{"compound": "FrScSe2", "space_group": "P63/mmc", "system": "Ra substituting for Fr, 1 in 8", "method": "r2SCAN+rVV10", "remark": "doubtful", "cell spin magnetic moment [μ_B]": 0.333, "largest local spin magnetic moment μ_spin [μ_B]": 0.029}
{"compound": "Cd3 Mg1 Te4", "space_group": "P-43m", "system": "Cu-on-Cd substitution (Cu_Cd), 1 in every 12 substituted", "method": "r2SCAN", "remark": "doubtful", "cell spin magnetic moment [μ_B]": 0.998, "largest local spin magnetic moment μ_spin [μ_B]": 0.202}
{"compound": "scheelite lutetium phosphate", "system": "Ba-on-Lu substitution (Ba_Lu), 1 in every 4 substituted", "method": "r2SCAN+D3(BJ)-ATM", "cell spin magnetic moment [μ_B]": 1, "largest local spin magnetic moment μ_spin [μ_B]": 0.275}
{"compound": "NaH3Co2Mo2O10", "space_group": "C2/m", "system": "Cu substituting for Co, 1 in 4", "method": "PBEsol", "remark": "doubtful: the cell isn't fully relaxed", "cell spin magnetic moment [μ_B]": 8.162, "largest local spin magnetic moment μ_spin [μ_B]": 2.486}
{"compound": "At1 Br1 Mg1", "space_group": "C2/m", "system": "Al-on-Mg substitution (Al_Mg), 1 in every 12 substituted", "method": "BEEF-vdW", "cell spin magnetic moment [μ_B]": 1.001, "largest local spin magnetic moment μ_spin [μ_B]": 0.243}
{"compound": "chalcopyrite magnesium silicon arsenide", "system": "vanadium-on-Mg substitution, 1 in every 10 substituted", "method": "HSE06", "cell spin magnetic moment [μ_B]": 3, "largest local spin magnetic moment μ_spin [μ_B]": 2.544}
{"compound": "Al1 In2 N6 Sc3", "space_group": "P2/m", "system": "C-on-N substitution (C_N) (next to 4 In and 2 Sc), 8.33% C-doped", "method": "optPBE-vdW", "remark": "doubtful", "cell spin magnetic moment [μ_B]": 0.460, "largest local spin magnetic moment μ_spin [μ_B]": 0.124}
{"compound": "Al1 In5 Sb6", "space_group": "P3m1", "system": "neutral Li at an interstitial site (Li_i), 36-atom supercell", "method": "N12", "remark": "doubtful", "cell spin magnetic moment [μ_B]": 0.102, "largest local spin magnetic moment μ_spin [μ_B]": 0.004}
{"compound": "Ba6 Ni5 O15", "space_group": "R32", "system": "As-on-Ni substitution (As_Ni) (site 2 of 3), 1 in every 5 substituted", "method": "PBEsol+U", "cell spin magnetic moment [μ_B]": 3, "largest local spin magnetic moment μ_spin [μ_B]": 1.751}
{"compound": "Ag2MnF5", "space_group": "C2/c", "system": "Hg substituting for Ag, 1 in 8", "method": "MS0", "cell spin magnetic moment [μ_B]": 1, "largest local spin magnetic moment μ_spin [μ_B]": 3.684}
{"compound": "Li2CoSnS4", "space_group": "Pc", "system": "Na substituting for Li (site 2 of 2), 1 in 8", "method": "LDA", "cell spin magnetic moment [μ_B]": 12, "largest local spin magnetic moment μ_spin [μ_B]": 2.247}
{"compound": "cobalt(III) chloride (CoCl3)", "system": "neutral Cl vacancy defect (v_Cl) in a sheet, 32-atom supercell", "method": "PBEsol+SOC", "cell spin magnetic moment [μ_B]": 2.998, "largest local spin magnetic moment μ_spin [μ_B]": 1.308, "magnitude of the largest atomic orbital magnetic moment [μ_B]": 0.119}
{"compound": "Bi1 Cl1 O2 Sr1", "space_group": "P21/m", "system": "neutral interstitial Cl (Cl_i), 30-atom supercell", "method": "r2SCAN", "cell spin magnetic moment [μ_B]": 1, "largest local spin magnetic moment μ_spin [μ_B]": 0.159}
{"compound": "Br3 Cl1 Pd1 Tl2", "space_group": "Amm2", "system": "neutral Br vacancy defect (v_Br) (site 2 of 2), 28-atom supercell", "method": "PBEsol+SOC", "cell spin magnetic moment [μ_B]": 0.994, "largest local spin magnetic moment μ_spin [μ_B]": 0.584, "magnitude of the largest atomic orbital magnetic moment [μ_B]": 0.209}
{"compound": "Mg1 O7 Zn6", "space_group": "R3m", "system": "neutral Zn vacancy defect (v_Zn) (site 1 of 6), 42-atom supercell", "method": "r2SCAN", "cell spin magnetic moment [μ_B]": 1.966, "largest local spin magnetic moment μ_spin [μ_B]": 0.363}
{"compound": "Ba2 O5 Sc2", "space_group": "C2/c", "system": "N-on-O substitution (N_O) (site 2 of 4), 1 in every 20 substituted", "method": "r2SCAN+D3(BJ)-ATM", "cell spin magnetic moment [μ_B]": 1, "largest local spin magnetic moment μ_spin [μ_B]": 0.722}
{"compound": "Ga1 N8 Sc7", "space_group": "C2/m", "system": "neutral Sc vacancy defect (v_Sc) (site 4 of 4), 32-atom supercell", "method": "HLE16", "remark": "doubtful: the moment doesn't fit the electron count, so bands are partly filled on this k-mesh", "cell spin magnetic moment [μ_B]": 2.844, "largest local spin magnetic moment μ_spin [μ_B]": 0.391}
{"compound": "Zn2CdTe3", "space_group": "Cmc21", "system": "neutral H interstitial, 36-atom cell", "method": "r2SCAN+D3(BJ)", "cell spin magnetic moment [μ_B]": 1, "largest local spin magnetic moment μ_spin [μ_B]": 0.112}
{"compound": "SrAl2O4", "space_group": "P63", "system": "F substituting for O (site 2 of 4), 1 in 24", "method": "PBEsol", "remark": "doubtful", "cell spin magnetic moment [μ_B]": 0.332, "largest local spin magnetic moment μ_spin [μ_B]": 0.004}
{"compound": "Al1 O4 W1", "space_group": "C2/m", "system": "Au-on-W substitution (Au_W), 1 in every 6 substituted", "method": "PBEsol", "cell spin magnetic moment [μ_B]": 1, "largest local spin magnetic moment μ_spin [μ_B]": 0.439}
{"compound": "copper metasilicate (CuSiO3)", "space_group": "Pmma", "system": "Mg-on-Si substitution (Mg_Si), 25% Mg-doped", "method": "r2SCAN+rVV10", "remark": "not the ground state", "cell spin magnetic moment [μ_B]": 2.006, "largest local spin magnetic moment μ_spin [μ_B]": 0.383}
{"compound": "NaAlP2S6", "space_group": "Fdd2", "system": "neutral Al vacancy, 40-atom cell", "method": "LDA", "cell spin magnetic moment [μ_B]": 0.997, "largest local spin magnetic moment μ_spin [μ_B]": 0.236}
{"compound": "iron trigallide (FeGa3)", "space_group": "P42/mnm", "system": "Cu-on-Fe substitution (Cu_Fe), 1 in every 8 substituted", "method": "r2SCAN", "remark": "doubtful", "cell spin magnetic moment [μ_B]": 3, "largest local spin magnetic moment μ_spin [μ_B]": 0.944}
{"compound": "wolframite-type scandium niobate", "space_group": "P2/c", "system": "Re-on-Nb substitution (Re_Nb), 25% Re-doped", "method": "PBEsol", "cell spin magnetic moment [μ_B]": 2, "largest local spin magnetic moment μ_spin [μ_B]": 0.939}
{"compound": "Ba2 Se4 Ti1", "space_group": "P21/m", "system": "neutral Se vacancy defect (v_Se) (site 2 of 3), 28-atom supercell", "method": "PBEsol", "cell spin magnetic moment [μ_B]": 1.976, "largest local spin magnetic moment μ_spin [μ_B]": 0.881}
{"compound": "karrooite (MgTi2O5)", "space_group": "Cmcm", "system": "W substituting for Mg, 1 in 6", "method": "PBEsol", "remark": "doubtful: the moment doesn't fit the electron count, so bands are partly filled on this k-mesh", "cell spin magnetic moment [μ_B]": 3.44, "largest local spin magnetic moment μ_spin [μ_B]": 0.745}
{"compound": "In1 S6 Sc3", "space_group": "R3", "system": "As-on-S substitution (As_S) (site 2 of 2), 4.17% As-doped", "method": "r2SCAN", "cell spin magnetic moment [μ_B]": 1, "largest local spin magnetic moment μ_spin [μ_B]": 0.448}
{"compound": "Al1 F1 O4 Sr3", "space_group": "I4/mcm", "system": "Cd-on-Al substitution (Cd_Al), 1 in every 4 substituted", "method": "mTASK", "cell spin magnetic moment [μ_B]": 1.001, "largest local spin magnetic moment μ_spin [μ_B]": 0.227}
{"compound": "In3PAs2", "space_group": "P63mc", "system": "neutral P vacancy, 36-atom cell", "method": "PBEsol", "remark": "doubtful", "cell spin magnetic moment [μ_B]": 0.333, "largest local spin magnetic moment μ_spin [μ_B]": 0.019}
{"compound": "ScInN2", "space_group": "P3m1", "system": "Ca substituting for Sc (site 2 of 2), 1 in 8", "method": "r2SCAN", "cell spin magnetic moment [μ_B]": 1, "largest local spin magnetic moment μ_spin [μ_B]": 0.207}
{"compound": "lithium hexatitanate (Li2Ti6O13)", "space_group": "C2/m", "system": "N-on-O substitution (N_O) (site 2 of 7), 7.69% N-doped", "method": "PBEsol+U", "cell spin magnetic moment [μ_B]": 1, "largest local spin magnetic moment μ_spin [μ_B]": 0.627}
{"compound": "chalcopyrite magnesium germanium phosphide", "system": "Bi-on-Mg substitution (Bi_Mg), 1 in every 10 substituted", "method": "r2SCAN", "cell spin magnetic moment [μ_B]": 0.978, "largest local spin magnetic moment μ_spin [μ_B]": 0.175}